Calculated properties

## Sn₅SSe₈Te (P3m1)
rSCAN results
calculated band gap: 0.0 eV

## H₄SnNCl₃ (R3), keeping the H₄SnNBr₃ lattice
LAK results
calculated band gap: 3.5 eV

## Ru₄Si₃Ge (R3), under uniaxial strain of +1.2% in the [11̄00] direction
PBEsol results
remark: doubtful: the gap is so narrow that the bands may be crossed or inverted
calculated band gap: 0.1 eV

## YI3O9 (P21/c)
LDA+U results
calculated band gap: 3.1 eV

## La₃Pt₂N₃P₂ (I4/mmm)
HISS results
calculated band gap: 0.0 eV

## Hg₂Mg₃Se₅ (R3m)
HSE06 results
calculated band gap: 1.0 eV

## PdCu₂Sn₄ (C2/m)
HISS results
calculated band gap: 0.0 eV

## Y2C3N6 (C2/m), +2% uniaxial strain along [010], other dimensions held
HSE06 results
calculated band gap: 3.7 eV

## CuCdGe2As4 (I-4), +2.4% biaxial strain in the (001) plane
rev-vdW-DF2 results
calculated band gap: 0.0 eV

## C₂₂H₁₂S₂ (P2₁), under +3% shear between [010] and [100]
B3PW91 results
remark: doubtful: the cells may differ in a second way, such as a distortion that only some of them made, so their differences needn't come from the stated change
calculated band gap: 2.4 eV

## CoNi₅ (P4/mmm), +0.5% (001) biaxial strain
HSE03 results
calculated band gap: 0.0 eV

## RbKC₂ (P1̄)
HSEsol results
calculated band gap: 4.7 eV

## Pd₄Au₅ (C2/m)
MS-PBEl results
calculated band gap: 0.0 eV

## AgGaSeSO8 (C2/m), C2/m order with 0% unlike pairs
HSE06 results
calculated band gap: 3.7 eV

## SnSb₂Se₂Te₂ (I4̄m2)
HSE06 results
calculated band gap: 0.0 eV

## SrZrO₃ (R3̄)
r2SCAN results
calculated band gap: 5.3 eV

## Ti₆CoAg (I4/mmm)
AM05 results
calculated band gap: 0.0 eV

## 1T-VTe₂
HSEsol results
calculated band gap: 0.0 eV

## LiScO₂ (R3̄m)
PBEsol results
calculated band gap: 3.7 eV

## HfZrNbN₃ (P3m1), keeping the HfTiNbN₃ lattice
WC results
calculated band gap: 0.0 eV

## Ni₂BrCl₃ (P1), P1 configuration, 50% heteroatomic pairs
B3LYP results
calculated band gap: 2.5 eV

## post-aragonite CaCO₃ (Pmmn)
DD-RSH-CAM results
calculated band gap: 8.7 eV

## Cd₃Be₂Se₄Te (R3m), under uniaxial strain of +2% in the [0001] direction
HSE06 results
calculated band gap: 0.7 eV

## Co₄Pt₄Ni (I4/mmm)
PBEsol+DMFT results
calculated band gap: 0.0 eV

## Pt₃Mn₄Cu (I4/mmm), under 15 GPa
rVV10 results
calculated band gap: 0.0 eV

## Ba2Cu2AsSbF2 (P4mm), +2.4% biaxial strain in the (001) plane, other dimensions held
r2SCAN results
calculated band gap: 0.0 eV

## Pb3SnHf2O9 (P4/mmm), at 1.5 GPa
WC results
calculated band gap: 2.4 eV

## Ca₂Rh (I4/mmm)
HISS results
calculated band gap: 0.0 eV

## Ti₂VMoS₈ (Pmm2)
HSE06 results
calculated band gap: 0.0 eV

## CsRb2CdF5 (Immm)
HSE06 results
calculated band gap: 6.3 eV

## SeO₂ (P2₁2₁2₁), under +1.2% shear between [100] and [001]
HSE06+D3 results
calculated band gap: 4.8 eV

## AgIn₄I₅ (R3̄m)
PBEsol results
calculated band gap: 0.6 eV